compound, symmetry, system, method, remark, result
TiNiSi-type LaPtSn, Pnma, "r2SCAN structure, axes b < a < c", r2SCAN + Boltzmann transport with a constant relaxation time, this method missed its lab check on Hall coefficients for a constant mean free path; the mean Hall coefficient's sign depends on the scattering that is assumed; so anisotropic that a polycrystal's value can lie far from the mean, "ordinary Hall effect (OHE) coefficient in a weak a-axis magnetic field at 295 K (negative for electrons) 7.51 ×10⁻¹⁰ m³/C; ordinary low-field Hall coefficient R_H for B ∥ b at 295 K (negative for electrons) -4.32 ×10⁻¹⁰ m³/C; low-field ordinary R_H (295 K, H ∥ c) 5.77 ×10⁻¹⁰ m³/C; ordinary Hall coefficient R_0 in the weak-field limit at 295 K, averaged over directions (negative for electron-like carriers) 2.99 ×10⁻¹⁰ m³/C"
amorphous indium-gallium oxide (1:2 In:Ga), -, "O atom (bonded to 1 In and 2 Ga; to 2 In and 2 Ga without the defect; 3.11 Å from the defect) at an O vacancy (charge +2; the missing O was bonded to 4 In; nearest metals In at 2.0 Å, In at 2.2 Å, In at 2.5 Å, Ga at 3.2 Å and In at 3.5 Å)", LAK on r2SCAN geometries, such values missed their lab check; a learned potential made the glass; includes a lasting rearrangement of the glass, ¹⁷O quadrupole coupling constant (C_Q) 3.40 MHz
zinc blende GeSi, -, point defect Cd_Ge, DD-RSH-CAM, a charge may not be stable, "spectral width of the emission at T = 300 K (h⁺ capture, initial q = -1) 0.17 eV"
β-Ga2O3 (C2/m) with Mo on 1.67% of the Ga sites (6.3×10²⁰ cm⁻³), -, "periodic array of neutral dopants, site beside 6 O, at the undoped r2SCAN lattice, no spin-orbit coupling", TASK on r2SCAN geometries, not checked against measurements, "change in VBM energy due to doping, with the host atom cores as reference -0.013 eV; band-unfolding weight of the VBM state 99 %; Mo share of the VB edge 0.0 %; valence band edge spin splitting (minority minus majority) 0.005 eV; CBM shift upon doping, with host-core alignment 0.050 eV; retained spectral weight at the conduction band minimum (CBM) 98 %"
α-Ga2O3, -, point defect As_i, HSE, a lower state may be missing; the host's gap may be too narrow; this method missed its lab check, (3+/1+) level relative to the valence band maximum 3.53 eV; (3+/1+) level's depth below the conduction band minimum 1.10 eV
Σ13 [-111](431) symmetric tilt boundary in CsCl-type RuAl, -, -, r²SCAN, -, distance from the center of the largest interstitial hole to the nearest nucleus 2.03 angstrom
a-In-Ga-O (In:Ga = 1:1) containing an H_i defect, -, "charge +1, as a hydroxyl whose O is bonded to In at 2.12 Å, In at 2.16 Å, with the next O 1.71 Å from H", r²SCAN, a learned potential made the glass; this method's wavenumbers just missed their lab check, O-H stretching mode frequency (harmonic) 3252 cm⁻¹; length of the O–H bond 0.987 angstrom; Bader charge of H 0.62 e
one Ag atom on free-standing graphene bearing a double vacancy with 4 rim substitutions alternating between N and O, -, -, HSE06+rVV10 on r2SCAN+rVV10 geometries, the same calculation in r2SCAN+rVV10 missed its lab check, "binding strength at the deepest site, measured from the isolated atom (positive if bound) 1.24 eV; relative energy of the permeation transition state (reference: isolated atom) 0.16 eV; energy at the most stable site relative to an adatom on the pristine sheet -1.06 eV; relative energy of the pass-through transition state (zero: adatom on pristine sheet) 0.34 eV"
solution-phase reaction H2O2 + SiH(SiH3)2(SiH2OH) → H2O + SiH(SiH3)2(OSiH2OH) (solvent: water), -, "undissociated molecules at 1 mol/L in pure water, no explicit solvent", PBE0-D3(BJ)/SMD//B3LYP-D4, checked against only a few measurements, reaction free energy at 25 °C -484.3 kJ mol⁻¹
amorphous SiO2 surface at a coverage of 4.1 OH per nm², -, "Zr atom (in C4H12N2Zr; bonded to 2 N, and to 2 O of the surface) of the adsorbed product of the step O-H* + O-Zr(NMe2)3* → (O)2Zr(NMe2)2* + HNMe2 (earlier: Zr(NMe2)4 binds at O-H and loses NMe2 as HNMe2), coverage 0.69 per nm²", HSE06 ΔSCF on r2SCAN+rVV10 geometries, "not checked against measurements; one small patch, and a learned potential made the glass; the surface is metastable, as it has a lower form; the product may have lower forms; less sure for a transition metal in a compound", core-level Zr 3d5/2 binding-energy shift (relative to Zr bonded to 4 N in gaseous Zr(NMe2)4) 1.56 eV
silicon (100) surface in the 2×1 reconstruction with one chlorine atom at each end of every dimer, -, "etch step (*O)(*Si)(*SiCl)SiCl + HCl(g) → (*Si)(*SiCl)SiCl2···*OH (HCl adding across the Si-O back bond; O inserted in one of its back bonds), 1.18 nm² cell", RPBE//r2SCAN+rVV10, not checked against measurements, binding energy of the reactant to the surface (negative if bound) 0.03 eV; reaction energy from separated reactants to product 1.82 eV; reaction energy at the most favourable site found (product relative to separated reactants) 1.65 eV
bare W(110) slab, -, "MoCl5 adsorbed on a full inhibitor layer of acetylacetone (enol) (bound by Hacac → C5H7O2* + ½ H2; 2.7 per nm²), 1.48 nm² cell", rev-vdW-DF2//r2SCAN+rVV10, "not checked against measurements; the inhibitors move aside, over an unknown barrier", molecular adsorption energy (negative if bound) -1.18 eV
the reaction MoO2Cl2(g) + 1/2 chd(g) → Mo(s) + 1/3 C6H6(g) + CO2(g) + 2 HCl(g), -, "chd: 1,3-cyclohexadiene", r2SCAN+rVV10//rev-vdW-DF2, "this method missed its lab check, putting depositions too far uphill", "reaction energy from total electronic energies 1.37 eV; free energy change of the reaction at 200 °C, 1 bar of each gas 0.13 eV; free energy change of the reaction at 300 °C, 1 bar of each gas -0.10 eV; free energy change of the reaction at 400 °C, 1 bar of each gas -0.32 eV"
an O vacancy near the interface of nitrided SiO2 on the polar faces of 4H-SiC, -, "3.0 Å into the amorphous SiO2 from interface 1, the Si face, (0001), of 4H-SiC against nitrided SiO2, at a site bonded to 2 Si, Fermi level at the VBM of 4H-SiC, against O2 molecules", r²SCAN, one site in one model; not checked against measurements, E_form(q = +1) 4.59 eV; E_form(q = 0) 4.75 eV
amorphous Si3N4 with 4.3 NH2 and 4.3 NH per nm², -, "MoCl5 adsorbed on a full inhibitor layer of benzoic acid (bound by PhCOOH + NH2* → C7H5O2* + NH3; 4.3 per nm²), 1.16 nm² cell, gas at 10 Pa", transition-state theory on optB88-vdW//r2SCAN+rVV10, not checked against measurements; one patch of a glass that a learned potential made; the slab has a lower form; with estimated vibrations, "log10 θ_eq of the intact molecule at 400 °C, neglecting reactions -7.4"
As substituting for Si at the Σ3 (112)[1-10] symmetric tilt grain boundary in fluorite CoSi2, -, one solute atom per 1.04 nm², RPBE, not checked against measurements, "solute binding energy at the most stable site relative to a substitutional site in bulk CoSi2, negative if bound -0.22 eV"
Hf0.5Zr0.5O2 (polar orthorhombic Pca2₁) doped with Al on 6.25% of the cation sublattice and charge-balanced by vacancies on 1.56% of O sites, -, "stress-free, one quasi-random Hf15Zr15Al2O63 cell, single domain, axis 1 the long one and 3 along the polarization as counted from fluorite", GGA-PBEsol, not checked against measurements, piezoelectric constant e33 -1.39 C m⁻²; piezoelectric constant e31 -1.70 C m⁻²; piezoelectric constant e32 -1.68 C m⁻²; piezoelectric constant e15 -0.33 C m⁻²; piezoelectric constant e24 0.98 C m⁻²
BN, "F-43m, no. 216", "Cu interstitial at the (111) CTB, a rotation twin, charge +1", r²SCAN, -, "Bader charge on Cu at the most stable fault site 0.55 e; shortest interatomic distance from Cu at its lowest-energy position in the fault 1.741 angstrom; Q_Bader(Cu), far from the fault 0.56 e; shortest bond length of Cu in the bulk-like region away from the fault 1.757 angstrom"
pseudomorphic Pd/Mo(110), -, -, rev-vdW-DF2, the same calculation in r2SCAN+rVV10 missed its lab check on wetting, "film growth energy per atom for ML 1 with unstrained bulk metal as the reference (negative sign = wetting) -0.78 eV; energy cost per atom of growing monolayer 2 from strain-free bulk metal 0.04 eV; energy cost per atom of growing monolayer 3 from strain-free bulk metal 0.13 eV; surface energy change Δγ at 1 ML, with the film metal referenced to its bulk -1.78 J/m2; E_b per atom at 1 ML vs. free atoms (positive = bound) 4.80 eV; E_buried − E_overlayer per film atom, for the first monolayer under the top substrate layer 1.00 eV"
gas-phase dissociative ionization e⁻ + OsCp → Os⁺ + Cp + 2 e⁻, -, -, r2SCAN-D4//ωB97X-D3(BJ), not checked against measurements; a structure keeps a stray imaginary mode, thermochemical onset at 0 K 11.73 eV
Ru(chd) adsorbed on Ru(0001), -, "chd: 1,3-cyclohexadiene", rev-vdW-DF2, -, shortest Ru_ads–Ru_surf distance 2.36 angstrom; longest Ru-C bond length in the adsorbate 2.23 angstrom; longest carbon-carbon bond length in the adsorbate 1.55 angstrom
"a stack of MoS2, MoS2 and WS2 (bottom to top) in AbA BaB AcA stacking", -, "sites lettered from the bottom, anions in capitals, strained to a common lattice", rev-vdW-DF2 with spin-orbit coupling, not checked against measurements, "valence band maximum at the Γ point with respect to the top-surface vacuum level -5.571 eV; layer-resolved VBM weight (layer 1, numbered bottom to top) 11 %; layer-resolved VBM weight (layer 2, numbered bottom to top) 50 %; layer-resolved VBM weight (layer 3, numbered bottom to top) 39 %; conduction band minimum at 0.53 of the way along Γ–K relative to the top vacuum level -4.540 eV; layer-resolved CBM weight (layer 1, numbered bottom to top) 33 %"
"TiO2 (anatase, (101) surface, no adsorbates)", -, "ordered monolayer of the thiol C10H5F17S (R-SH → RS* + H*, R = 1H,1H,2H,2H-perfluorodecyl, H* on a surface anion), 2.58 molecules per nm², 1 per cell", BEEF-vdW on rev-vdW-DF2 geometries, "this kind of calculation missed its lab check; such changes were mostly too negative; protons moved, so the layer isn't quite the equation's product", "ΔWF upon coating (vacuum-level offset, band bending not included) -0.63 eV"
Cu, "Fm-3m, no. 225", "cleavage along a (110) plane doped with Sn at Cu sites, 2.77 Sn per nm² or 1 per 4 primitive cells of the plane, neutral cell, cut between atomic planes 1.26 Å apart", r²SCAN, -, decohesion energy without relaxation at a separation of 0.25 Å beyond the equilibrium interplanar spacing 0.202 J/m2; decohesion energy without relaxation at a separation of 0.45 Å beyond the equilibrium interplanar spacing 0.525 J/m2; decohesion energy without relaxation at a separation of 0.65 Å beyond the equilibrium interplanar spacing 0.892 J/m2; decohesion energy without relaxation at a separation of 0.9 Å beyond the equilibrium interplanar spacing 1.336 J/m2; decohesion energy without relaxation at a separation of 1.4 Å beyond the equilibrium interplanar spacing 2.082 J/m2; decohesion energy without relaxation at a separation of 2.2 Å beyond the equilibrium interplanar spacing 2.762 J/m2
AuAl, "P21/m, no. 11", "r2SCAN structure, axes b < a < c", LAK + Boltzmann transport with a constant mean free path, not checked against measurements, "transverse orbital magnetoresistance ratio averaged over three axes for field times mean free path of 100 T nm 2.0 %; transverse orbital magnetoresistance ratio averaged over three axes for field times mean free path of 1000 T nm 45 %; longitudinal orbital magnetoresistance Δρ/ρ at Bℓ = 100 T nm, averaged over three axes 0.71 %; longitudinal orbital magnetoresistance Δρ/ρ at Bℓ = 1000 T nm, averaged over three axes 15 %"
monoclinic ZrO2, P21/c, "Si on Zr's site, net spin 1 μB at charge -1 and 0 μB at charge -2", HISS, "a lower electronic state was found; such barriers missed their lab check, and real ones can be far lower", "E_b,n (classical, CC diagram, q = -1 before capture) 0.11 eV; non-radiative electron-capture barrier by Marcus theory, starting from charge state -1 0.11 eV"
4H-SiC, P63mc, "B on Si's site next to interstitial H, 4H polytype, charge -1, spin 1/2, on the hexagonal site of Si, about C3v symmetry, nucleus: Si with 4 C at 1.88 to 1.91 Å, 3.09 Å from the atom with the most spin, mean of 6 alike", r2SCAN on HSE06 geometries, -, spin-up minus spin-down electron count in the atom's Voronoi cell 0.019 electrons
SiO2/Si(110) stack, -, O atom (bonded to 2 Si at 1.61 Å with an angle of 152°; 2.2 Å from the defect's centre; 2.2 Å into the amorphous SiO2 from the interface) at an O vacancy (charge 0; 0.2 Å into the amorphous SiO2 from the interface) in a stack, HSE06 ΔSCF, atoms' shifts narrowly missed their lab check; one small model of the interface, ΔBE(O 1s) vs. the interior mean of defect-free amorphous SiO2 -0.35 eV
clean (001) surface of C54-TiSi2, -, "reaction Hacac → acac* + H* (by O-H scission; Hacac = acetylacetone (enol)), 1.57 nm² cell", rev-vdW-DF2//r2SCAN+rVV10, not checked against measurements; other bonds change too; the slab has a lower form, "reaction energy with the products still adsorbed and the surface annealed, referenced to the separated reactants -2.87 eV"
zinc-blende AlP, F-43m, "As on Al's site, with the pure elements as reservoirs", r2SCAN with HSE06 band edges, not checked against measurements, formation energy (E_F = E_g/2) 2.85 eV; thermodynamically stable charge state at E_F = E_VBM + E_g/2 1 e
regular Hf-O bond near the interface of orthorhombic Hf0.5Zr0.5O2(100) on amorphous SiO2, -, "0.2 Å into the orthorhombic Hf0.5Zr0.5O2 from interface 1, total charge 0, reaction: among the atoms of Hf-O + H2O, a step that breaks Hf-O, O-Si and O-H and forms O-H", HSE, one path at one site in one model; a more direct path may be much lower; not checked against measurements, barrier for the forward reaction 0.98 eV; reverse barrier 0.72 eV
"InGaZnO4 (amorphous, low density, 5.53 g/cm³)", -, "Zn atom (bonded to 4 O; 3.53 Å from the defect) at interstitial H (charge -1; as H on metal; nearest metals In at 1.9 Å, In at 2.3 Å, Ga at 3.2 Å, In at 3.2 Å and In at 3.3 Å)", HSE06 on r2SCAN geometries, such values missed their lab check; a learned potential made the glass; usually not the lowest form at this charge, ⁶⁷Zn quadrupolar coupling constant C_Q 28.0 MHz